Simulation summary

Crystal  Space group  Case  Functional  Result
tetragonal TlAlPAs  P-4m2  -  DFT-PBEsol  energy of formation -0.13 eV/atom
tetragonal AgHg2GaS4  I-42m  -  BLYP  volume 26.3 Å³/atom
NbAu3  P63/mmc  on the lattice of NbPd3  DFT-r2SCAN  resistivity from phonons at 300 K (in the basal plane) 111.7 μΩ cm; resistivity from phonons at 300 K (along c) 123.6 μΩ cm; electron-phonon coupling constant λ 1.169; electrons' mean free path at 300 K 2.116 nm
monoclinic CH4  C2/c  at 8 gigapascals  rVV10  lowest optical phonon at the zone centre (negative if imaginary) 150.4 cm⁻¹